Calculated properties

| Formula | Space group | Functional | Result |
|---|---|---|---|
| Ca3SbBO3 | P63/mmc | r²SCAN | first-order pressure coefficient of the electronic gap 19.4 meV/GPa; computed volume deformation potential of the band gap aV -1.27 eV; computed direct band gap deformation potential ∂Eg,dir/∂ln V -1.01 eV; bulk modulus 65.4 GPa |
| Ca3FeCl8 | C222 | r2SCAN+U+rVV10 shifted to the HSE06 gap | direct absorption edge (α = 1 μm⁻¹) 5.46 eV; computed absorption onset energy minus bandgap 1.48 eV; direct absorption edge (α = 10 μm⁻¹) 6.05 eV; optical absorption coefficient for vertical transitions at a wavelength of 589 nm 0.00 per μm; ideal PCE at 0.5 μm absorber thickness (direct transitions only) 0.0 % |
| LaCo3O6 | C2/m | r2SCAN+U shifted to the HSE06 gap | refractive index along c* at a wavelength of 589 nm 2.23; na(589 nm) 2.33; index of refraction for b-polarized light (589 nm) 2.33 |
| triclinic SrAu6Al3 | P1 | r²SCAN | ρλ along the worst axis 25.0 ×10⁻¹⁶ Ω m² |
| tetragonal MgV2O4 | I41/a | r2SCAN+U | mean local plus induced spin moment per V atom 2 Bohr magnetons |
| triclinic CrSn2O5 | P-1 | r2SCAN+U | average partial charge on chromium by Bader partitioning 1.58 e; average partial charge on tin by Bader partitioning 2.50 e; average partial charge on oxygen by Bader partitioning -1.32 e |
| hexagonal Ba7Cl2F12 | P-6 | r²SCAN | average partial charge on barium by Bader partitioning 1.70 e; average partial charge on chlorine by Bader partitioning -0.82 e; average partial charge on fluorine by Bader partitioning -0.85 e |
| triclinic CoAuF6 | P-1 | r2SCAN+U+rVV10 shifted to the HSE06 gap | n(0) 1.79; high-frequency dielectric constant 3.19; RI at 589 nm 1.84; long-wavelength Δn 0.306; Δn at 589 nm 0.349; Abbe number 17 |
| rhombohedral BaCa2Ag2Sn2 | R-3m | r²SCAN | ΔHf -0.60 eV atom⁻¹ |
| tetragonal Ta4NiPt | P4/mcc | r²SCAN | ⟨ε2^inter⟩ (800–2500 nm) 44 |
| orthorhombic C9H13NO3S2 | Pmn21 | r2SCAN + spin-orbit coupling | r²SCAN bandgap including SOC 3.57 eV |
| tetragonal TbScSb | P4/nmm | r2SCAN+rVV10 | Tb 5d orbital occupancy per atom 2.3; mean energy of the filled terbium 5d states measured from the Fermi level -1.91 eV; Sc 3d orbital occupancy per atom 1.9; mean energy of the filled scandium 3d states measured from the Fermi level -1.28 eV; Sb 5s orbital occupancy per atom 1.5; mean energy of the filled antimony 5s states measured from the Fermi level -9.93 eV |